DFT results

KAgZn3S2O2 in Cm by PBEsol (remark: doubtful: the cell and its end members may not have kept one structure) → mixing energy relative to KAgZn3O4 and KAgZn3S4 in the Cm structure 59.20 meV per atom